{"compound": "Bi8 Gd4 Pd3", "space_group": "P-4m2", "method": "PBE+U", "unit-cell parameter a [Å]": 4.651, "lattice constant c [Å]": 19.00}
{"compound": "ordered Ba0.5Sr0.5Zr0.5Ti0.5O3", "space_group": "Pmm2", "method": "PBE0", "calculated direct band gap [eV]": 4.907}
{"compound": "Hf2N", "space_group": "P42/mnm", "system": "+2.4% biaxial strain in the (110) plane", "method": "PET-OMat-S (machine-learned potential)", "cell volume per atom [A^3/atom]": 16.0}
{"compound": "C1 Hf1 Si1 Sn1", "space_group": "Pmm2", "method": "PET-OMAD-S (machine-learned potential)", "formation energy from the elements [eV per atom]": 0.38}
{"compound": "SnSiC2", "space_group": "P-4m2", "system": "+3% biaxial strain in the (110) plane, other dimensions held", "method": "GW (G0W0@PBE)", "calculated bandgap energy [eV]": 1.42}
{"compound": "ordered Cd0.5Zn0.5S", "space_group": "R3m", "method": "HSE06@PBE", "calculated bandgap energy [eV]": 2.38}
{"compound": "beta-Ga2O3", "space_group": "C2/m", "method": "HSE06@PBE", "calculated bandgap energy [eV]": 4.01, "experiment": "band gap 4.85 eV (β, approximate)"}
{"compound": "Cu1 Ta1", "space_group": "P-6m2", "method": "PBEsol", "electronic density of states near the Fermi level (within about 0.2 eV) [states/eV per atom]": 0.616, "mean magnitude of the group velocity on the Fermi surface [10⁵ m/s]": 4.836}